Simulation summary

| crystal | symmetry | case | functional | remark | result |
|---|---|---|---|---|---|
| a-In–Ga–Zn–O with cation ratio In:Ga:Zn = 1:3:6 | - | O atom (bonded to 2 Ga and 1 Zn; 3.69 Å from the defect) at an O vacancy holding two H (charge +2; as one H on metal and a hydroxyl; the missing O was bonded to 4 Zn; nearest metals Zn at 1.8 Å, Zn at 2.1 Å, Zn at 2.7 Å, Zn at 2.9 Å and Ga at 3.5 Å) | r2SCAN meta-GGA | not checked against measurements; a learned potential made the glass; without the cell's charged background, about 0.2 eV higher per unit of positive charge; with the core hole its sign may differ | initial-state O 1s core-level binding energy shift relative to the O average in the defect-free film 0.08 eV; initial-state ΔBE(O 1s) vs. the same atom without the defect -0.03 eV |
| wz-AlN:Li,Ta with 4.17% Li and 4.17% Ta as percentages of all cation sites | - | stress-free, single Al44Li2Ta2N48 special quasirandom structure, collective polarization reversal through the hexagonal-BN-like intermediate | r2SCAN meta-GGA | the same calculation in r2SCAN+rVV10 missed its lab check; real films switch at far lower fields | E_c,int from the path's maximum slope, forward direction 23.9 MV/cm; E_c,int from the path's maximum slope, backward direction 22.2 MV/cm |
| the reactant complex of the gas-phase abstraction Pt(acac)2 + Cl → Pt(CH3C(O)CHC(CH2)O)(acac) + HCl | - | doublet; acac: acetylacetonate | r2SCAN-D4//ωB97X-D3(BJ) | not checked against measurements | enthalpy change from the free reactants at 298 K -150.0 kJ mol⁻¹ |
| zinc-blende gallium monophosphide | F-43m, No. 216 | Hf replacing Ga (HfGa), charge 0, spin 1/2, about D2 symmetry, nucleus: P with 4 Ga at 2.35 to 2.36 Å, 5.97 Å from the atom with the most spin, mean of 4 alike | r2SCAN on HSE06 geometries | the isotropic part lacks core polarization | A_iso(³¹P) 4.03 MHz; ³¹P dipolar HFC A_dip (A∥ = A_iso + 2A_dip) 0.49 MHz |
| binding of Br⁻ to [Ag(H2O)5]⁺ in water to give [AgBr(H2O)2] and 3 H2O | - | - | PBE0-D3(BJ)/SMD//B3LYP-D4 with no outer waters | the same calculation in ωB97M-V/SMD missed its lab check; the method's mean absolute error on like measurements is 10.0 log units; a structure keeps a stray imaginary mode | common logarithm of the equilibrium binding constant at 25 °C 14.6 |
| rutile SnO2 | P42/mnm | Co on Sn's site, in its lowest form at each charge | r2SCAN meta-GGA | the spin is unsure; one charge would lose its carrier to a band; not checked against measurements | trap level E_t − E_v (+/0) -0.06 eV; dε(+1/0)/dP, referenced to the VBM 0 meV/GPa; rate of change with pressure of E_C − E_T for the (+1/0) level 53 meV/GPa |
| amorphous oxide of In and Zn in the atomic ratio 1:1 | - | O atom (bonded to 3 In and 1 Zn at 1.99 to 2.20 Å), pristine, quenched model 5 | r2SCAN with semicore states | such values missed their lab check; a learned potential made the glass; the sign means little, as η is near 1 | nuclear quadrupole coupling constant C_Q of ¹⁷O 1.45 MHz |
| amorphous oxide of In and Ga in the atomic ratio 1:1 | - | Ga atom (bonded to 4 O; 3.67 Å from the defect) at interstitial H (charge -1; as a hydroxyl; nearest metals Ga at 2.6 Å, In at 2.7 Å, In at 2.9 Å, In at 2.9 Å and Ga at 2.9 Å) | LAK on r2SCAN geometries | such values missed their lab check; a learned potential made the glass; metals trap two of the electrons, and in HSE06 such forms are almost never as stable as charge +1 | ⁷¹Ga quadrupolar coupling constant C_Q 13.2 MHz |
| Ru(0001)-(2×2)-O (hcp hollow, 1/4 ML) | - | band of the symmetric C-H stretch of CH3 bonded to Ru (one mode per cell) at the reacting site after the step Pt(MeCp)Me3 → Pt(MeCp)Me2* + Me*, computational cell 1.0 nm² in area | rev-vdW-DF2 | the product may have lower forms | bond length averaged over the stretching bonds 1.102 Å |
| α-gallium mononitride | - | Fe replacing Ga adjacent to F replacing N (FeGa–FN), charge +1, spin 2, about Cs symmetry, nucleus: Ga with 4 N at 1.94 to 1.95 Å, 3.01 Å from the atom with the most spin, mean of 2 alike | r2SCAN on HSE06 geometries | the isotropic part lacks core polarization; in a test radical the isotropic part was over 25% off the all-electron value | isotropic hyperfine parameter a(⁶⁹Ga) 9.69 MHz; anisotropic part (A∥ − a_iso)/2 of the ⁶⁹Ga hyperfine interaction 0.94 MHz |
| Ir(CH2CHCH2)2(a) → Ir(CH2CHCH2)(CH2CHCH)(a) + H(a) on the Ir(111) facet | - | - | RPBE//rev-vdW-DF2 | - | forward barrier E_a,fwd, referenced to the adsorbed reactant 0.50 eV |
| β-Si3N4(10-10) with 4.5 NH2 and 4.5 NH per nm² | - | band of the C-H stretch of CH3 bonded to N (the lower in wavenumber of 2 such; 3 modes per cell) at the reacting site after the step N-H* + Hf(NMe2)4 → N-Hf(NMe2)3* + HNMe2, 1.3 nm² cell | r2SCAN+rVV10 | the product may have lower forms | bond length averaged over the stretching bonds 1.106 Å; longitudinal Cartesian force constant between the bonded atoms 26.0 eV/Å² |
| hydroxylated (010) face of beta-Ga2O3 bearing 5.8 terminal and 5.8 bridging OH groups per square nanometer | - | surface O atom (bonded to Ga, and to Mo of the adsorbate; 1.7 Å below the adsorbate-free surface's top heavy atom) beside intact adsorbed MoF6, 0.73 nm⁻² coverage | r2SCAN ΔSCF on r2SCAN+rVV10 geometries | its lab check passed, but had no case like this; at best metastable, as a reacted form is lower; a bond of the surface opens; less sure, as electrons probably drifted into a level that the hole pulls down | O 1s binding energy (referenced to the vacuum level of the adsorbate-free surface, calibrated to one measured line) 537.09 eV; ΔE_B(O 1s) relative to the substrate line 1.35 eV; final-state component of the O 1s CLS (referenced to the substrate line) -0.58 eV |
| (Mg, V)-codoped AlN in the rocksalt structure (25% and 12.5% of cation sites, respectively) | - | no applied stress, one SQS realization with cell contents Al30Mg12V6N48 | r2SCAN+rVV10 | this method missed its lab check | relative energy (wurtzite phase = 0) 119.9 meV per formula unit |
| oxygen-vacancy–nitrogen complex near the interface of an amorphous HfO2 film on amorphous SiO2 | - | a-HfO2 side of interface 1, d = 2.0 Å | r2SCAN meta-GGA | one site in one model; the glass itself may hold the carrier; includes a wider rearrangement of the stack; the same calculation in HSE06 missed its lab check | trap energy E_T − E_V for the +3/-1 transition, with respect to the a-HfO2 valence band 0.71 eV |
| Ti2N (dititanium nitride) | P42/mnm, No. 136 | vacancy-assisted Nb migration, substitutional on the Ti site, paired with V_Ti | RPBE on r2SCAN geometries | not checked against measurements; activation energies built on it missed their lab check | E_m (3D) 2.73 eV; highest transition-state energy among the impurity hops, referenced to the ground-state impurity–vacancy complex 2.73 eV |
| Si vacancy near the SiO2/Si0.75Ge0.25(110) interface (Si0.75Ge0.25 strained to Si) | - | 2.9 Å into Si0.75Ge0.25 from interface no. 1, site having 2 Ge and 2 Si atoms as bonding partners | TASK | one site in one model; one charge is only metastable; includes a wider rearrangement of the stack; its rebonding leaves an atom further out short of a bond; not converged with the cell's size; the same calculation in HSE06 missed its lab check | (+1/0) charge transition level above the VBM of Si0.75Ge0.25 -0.39 eV |
| initially bare (100) surface of NbN after N→O exchange of 1.3 per nm² | - | removal of one surface atom as NbO(g), periodic surface cell, 0.78 nm² in area | rev-vdW-DF2//r2SCAN+rVV10 | not checked against measurements; a rebuilt layer, which a real surface needn't reach; an upper bound | removal energy at the easiest site found, with any ligands taken from the surface 7.42 eV |
| gas-phase oxidative addition Mo(EtCp)2 + CH3CH2I → Mo(C2H5)(EtCp)2I | - | - | transition-state theory with Eckart tunneling on ωB97M-V//ωB97X-D3(BJ) | this method missed its lab check on rates; needs a change of spin, so may be far slower; may be far slower at low pressure; a path in another spin may be far faster; backside and radical paths weren't searched | log10(k_∞/cm³ molecule⁻¹ s⁻¹) at 100 °C on the singlet surface -26.7; log10(k_∞/cm³ molecule⁻¹ s⁻¹) at 200 °C on the singlet surface -24.7; log10(k_∞/cm³ molecule⁻¹ s⁻¹) at 300 °C on the singlet surface -23.4; log10(k_∞/cm³ molecule⁻¹ s⁻¹) at 400 °C on the singlet surface -22.4 |
| ZrC (zirconium(IV) carbide) | Fm-3m, No. 225 | vacancy-assisted Na migration, substitutional on the Zr site, paired with V_Zr | r2SCAN meta-GGA | not checked against measurements; activation energies built on it missed their lab check | E_m (3D) 5.49 eV; highest transition-state energy among the impurity hops, referenced to the ground-state impurity–vacancy complex 4.92 eV |
| atomic hydrogen adsorbed on the Si-terminated (111) surface of NiSi2 with 3.5 preadsorbed CH3 per nm² | - | slab area 1.15 × 10⁻¹⁴ cm² per cell | optB88-vdW//rev-vdW-DF2 | the same calculation in rev-vdW-DF2 missed its lab check on clean surfaces | formation energy relative to H2(g) -0.27 eV; change in adsorbate binding energy from the clean surface (positive = weakened, negative = strengthened) 0.03 eV |
| nonpolar o-phase (Pbcn) ZrO2 (100) film with 6 layers of metal ions and vacuum on both sides | - | bare slab, Miller indices for a 5.0 × 5.6 × 5.2 Å cell | r2SCAN+rVV10 | this method missed its lab check; the Pbcn crystal isn't quite a minimum; it may have no barrier to the lower form; only metastable | interlayer relaxation between cation layers 1 and 2 relative to the bulk (numbered from the surface, averaged over both faces) -1.6 %; interlayer relaxation between cation layers 2 and 3 relative to the bulk (numbered from the surface, averaged over both faces) 1.2 %; interlayer relaxation between cation layers 3 and 4 relative to the bulk (numbered from the surface, averaged over both faces) 0.1 % |
| (101) surface of α-cristobalite SiO2 with a single-silanol density of 4.9 nm⁻² | - | C atom (in C5H5FeO3; bonded to H, 2 C and Fe; one of 3 alike) of the adsorbed product of the step O-Fe(C5H5)* + O3 → O-Fe(C5H5O3)* (earlier: FeCp2 binds at O-H and loses Cp as CpH), 0.61 nm⁻² coverage | r2SCAN on r2SCAN+rVV10 geometries | the product may have lower forms | ground-state q_Bader(C) -0.15 e; range of initial-state C 1s core-level shifts among like atoms (max − min) 0.33 eV |
| tungsten adatom on tantalum (100) | - | - | RPBE | the same calculation in r2SCAN+rVV10 missed its lab check on metal adatoms | atomic adsorption energy with respect to the isolated atom (negative means binding) -6.867 eV |
| a-In–Ga–Zn–O with cation ratio In:Ga:Zn = 2:3:1 | - | mean spectrum of 8 random O atoms, melt-quench model no. 3, without defects, 1 eV smearing, energy calibration from the experimental ZnO peak position | r2SCAN with a full core hole | such values missed their lab check; a learned potential made the glass | rising-edge energy at 0.25 Mb in the O K-edge absorption spectrum 532.03 eV; absorption-weighted mean photon energy ⟨E⟩ at the O K edge from 528 to 548 eV 538.62 eV; O K-edge XANES peak energy (peak 1 of 2) 534.0 eV; E_peak (O K-edge XAS, 2nd of 2 peaks) 537.4 eV |
| niobium adatom on titanium (0001) | - | - | RPBE | the same calculation in r2SCAN+rVV10 missed its lab check on metal adatoms; functionals disagree on its spin | atomic adsorption energy with respect to the isolated atom (negative means binding) -4.957 eV |
| a Ga vacancy near the interface of pseudomorphic Al0.25Ga0.75N on GaN(0001) | - | 1.6 Å into the Al0.25Ga0.75N from interface 1, the Ga face, (0001), of GaN against Al0.25Ga0.75N, at a site bonded to 4 N | HSE06 hybrid DFT | one site in one model; this method missed its lab check | (-1/-2) charge transition level above the VBM of Al0.25Ga0.75N 1.93 eV; trap level (-1/-2) below E_C of Al0.25Ga0.75N 1.78 eV; (-2/-3) charge transition level above the VBM of GaN 2.23 eV; trap level (-2/-3) below E_C of GaN 0.98 eV; (-2/-3) charge transition level above the VBM of Al0.25Ga0.75N 2.43 eV; trap level (-2/-3) below E_C of Al0.25Ga0.75N 1.29 eV |
| corundum (aluminum(III) oxide) | - | Zr replacing Al adjacent to Zr replacing Al (ZrAl–ZrAl), charge -1, spin 1/2, about Ci symmetry, nucleus: Al with 6 O at 1.83 to 2.11 Å, 2.77 Å from the atom with the most spin, mean of 2 alike | HSE06 hybrid DFT | the isotropic part lacks core polarization | aluminum-27 A-tensor principal value closest to zero 4.23 MHz; intermediate-magnitude principal value of the ²⁷Al hyperfine tensor 4.85 MHz; principal ²⁷Al hyperfine coupling of largest magnitude 6.67 MHz |
| the aqueous cleavage of the Ge-H bond of GeH(SiH3)2-H (a cluster model of SiGe) by HF2⁻ with NH4⁺ | - | 3 further explicit waters, etchant at 1 mol/L, its parts already together, direct path with no adduct | ωB97M-V/C-PCM//B3LYP-D4 | this method missed its lab check; the change with temperature is unreliable; ωB97M-V's barriers for Ge and SiGe are far above those from measured etch rates | log10(k_Eyring/s⁻¹) per bond at 80 °C with 1 mol/L pre-associated etchant -9.2 |
| Gd,F-codoped polar orthorhombic ZrO2 (Pca2₁) with Gd on 12.5% of cation sites and F on 6.25% of anion sites | - | stress-free cell, one SQS of composition Zr28Gd4O60F4, uniform +P to -P reversal, polar ↔ spacer layers | HSE06 on r2SCAN+rVV10 geometries | not checked against measurements | activation barrier for ferroelectric switching 76.8 meV per formula unit |
| polar Pca2₁ phase of HfO2 with 6.25 cat.% Y and compensating vacancies on 1.56% of O sites | - | film orientation (001), biaxial strain +2%, one Hf30Y2O63 SQS, switching path: uniform, polar ↔ spacer layer swap | r2SCAN+rVV10 | this method missed its lab check; the path passes a structure below both polar states; probably an upper bound; real films switch at far lower fields | E_c,int from the path's maximum slope, forward direction 21.4 MV/cm; E_c,int from the path's maximum slope, backward direction 30.6 MV/cm |
| HfZrO4 | Pc | La on Zr's site next to interstitial H, polar orthorhombic phase, Hf and Zr in alternate (001) planes, charge -1, spin 1/2, about C1 symmetry, nucleus: Hf with 7 O at 2.04 to 2.25 Å, 3.46 Å from the atom with the most spin | HSE06 hybrid DFT | hardly checked against measurements for such a metal; this charge is never the stable one; the isotropic part lacks core polarization | isotropic component of the ¹⁷⁷Hf hyperfine tensor 11.4 MHz; dipolar ¹⁷⁷Hf hyperfine coupling constant T (A∥ = a_iso + 2T) -0.39 MHz |